First-principles data

crystal & space group & functional & result \\
\hline
C11H9NO4 & P21 & r²SCAN+rVV10 & mean Bader basin volume (C) 8.9 Å³; mean Bader basin volume (H) 5.8 Å³; mean Bader basin volume (O) 17.4 Å³; mean Bader basin volume (N) 11.1 Å³ \\
C$_{13}$H$_{16}$FN$_5$O$_2$S$_2$ & P$\bar{1}$ & r²SCAN+rVV10 & mean Bader basin volume (C) 9.5 Å³; mean Bader basin volume (H) 5.8 Å³; mean Bader basin volume (O) 18.2 Å³; mean Bader basin volume (N) 14.0 Å³; mean Bader basin volume (S) 14.8 Å³; mean Bader basin volume (F) 14.9 Å³ \\
Mg$_2$Sc & Cmcm & r²SCAN & mean Bader basin volume (Sc) 19.0 Å³; mean Bader basin volume (Mg) 25.3 Å³ \\
Ca$_{14}$LaSr & P4/mmm & r²SCAN & mean Bader basin volume (Sr) 32.8 Å³; mean Bader basin volume (Ca) 39.4 Å³; mean Bader basin volume (La) 117.2 Å³ \\
Ca2YSbO6 & Pc & r²SCAN & mean Bader basin volume (Ca) 11.6 Å³; mean Bader basin volume (Y) 12.8 Å³; mean Bader basin volume (Sb) 8.8 Å³; mean Bader basin volume (O) 14.3 Å³ \\
Al$_4$GaZn$_7$ & P$\bar{3}$m1 & r²SCAN & mean Bader basin volume (Zn) 15.9 Å³; mean Bader basin volume (Ga) 16.5 Å³; mean Bader basin volume (Al) 13.6 Å³ \\
C$_{10}$H$_8$I$_2$N$_2$Zn & C2/c & r²SCAN+rVV10 & mean Bader basin volume (N) 13.7 Å³; mean Bader basin volume (H) 6.6 Å³; mean Bader basin volume (Zn) 14.3 Å³; mean Bader basin volume (C) 10.7 Å³; mean Bader basin volume (I) 55.3 Å³ \\
Ba2Mg6In3 & P-62m & r²SCAN & mean Bader basin volume (Ba) 31.4 Å³; mean Bader basin volume (Mg) 16.4 Å³; mean Bader basin volume (In) 58.1 Å³ \\
C$_2$SbSc$_4$Zn & P$\bar{6}$m2 & r²SCAN & mean Bader basin volume (Sc) 10.9 Å³; mean Bader basin volume (Zn) 28.2 Å³; mean Bader basin volume (C) 18.3 Å³; mean Bader basin volume (Sb) 31.6 Å³ \\
CuAu6Zn8 & R-3 & r²SCAN & mean Bader basin volume (Cu) 13.0 Å³; mean Bader basin volume (Au) 22.1 Å³; mean Bader basin volume (Zn) 13.8 Å³ \\
hexagonal GePd$_2$ & - & r²SCAN & mean Bader basin volume (Pd) 16.1 Å³; mean Bader basin volume (Ge) 13.0 Å³ \\
Br$_3$H$_2$Ti & P6$_3$/mmc & r²SCAN+U+rVV10 & mean Bader basin volume (Ti) 9.9 Å³; mean Bader basin volume (H) 10.6 Å³; mean Bader basin volume (Br) 37.6 Å³ \\